PdSb in #63 was studied in r2SCAN meta-GGA, where its average DOS within approximately ±0.4 eV of the Fermi level equals 0.427 states/eV per atom.

Sn4S4SeTe3 in P3m1 (-1% biaxial strain in the (0001) plane) was studied in r2SCAN-L, where its average DOS within approximately ±0.4 eV of the Fermi level equals 0.276 states/eV per atom.